Calculations on AlW (space group P4/nmm) with GW (G₀W₀@PBE) yield a density of states within about 0.4 eV of the Fermi level of 0.470 states/eV per atom.
Calculations on metallic rhodium (Rh) (space group Fm3̄m) with LDA (VWN) yield a density of states within about 0.4 eV of the Fermi level of 1.413 states/eV per atom.
With N12-SX, we obtain for MgScCu4 (space group F-43m) a density of states within about 0.4 eV of the Fermi level of 0.372 states/eV per atom.
Calculations on PtMn (space group P4/mmm) (-0.8% uniaxial strain along [001]) with r²SCAN (remark: doubtful: the run may have ended in a false, metastable or unconverged electronic or spin state) yield a density of states within about 0.4 eV of the Fermi level of 0.332 states/eV per atom, a highest zone-centre vibration of the computed cell of 219.9 cm⁻¹ and a largest spin moment on one atom of 4.109 μB. Experiment gives unstrained PtMn (P4/mmm) an ordered moment of 4.3 μB (for Mn, atomically ordered).
Calculations on GaBaSi (space group P6̄m2) with r²SCAN yield a density of states within about 0.4 eV of the Fermi level of 0.423 states/eV per atom and a highest zone-centre vibration of the computed cell of 350.1 cm⁻¹.
Calculations on Ni₂PtPdTe₈ (space group C2/m) with rVV10 yield a density of states within about 0.4 eV of the Fermi level of 0.549 states/eV per atom, a shear modulus (Hill average) of 25.89 GPa, a Young's modulus (Hill average) of 66.99 GPa, a highest zone-centre vibration of the computed cell of 194.2 cm⁻¹, an energy of mixing from PtNiTe4 and PdNiTe4 in the P2/m structure of 0.649 meV/atom and a Poisson's ratio (Hill average) of 0.294.
Calculations on ordered W₀.₅Mo₀.₅Ge₀.₂₅Si₁.₇₅ (space group P4mm) with r²SCAN yield a density of states within about 0.4 eV of the Fermi level of 0.098 states/eV per atom.
Calculations on Nb₂Hf₂TiTaSi₄ (space group P2/m) with LDA yield a density of states within about 0.4 eV of the Fermi level of 0.421 states/eV per atom.